When Cd-site Y in greenockite (cadmium sulphide) is calculated with HSE06 (remark: this method missed its lab check), the highest thermodynamically stable charge state is 1 e and the lowest charge state that is stable is 0.00 e.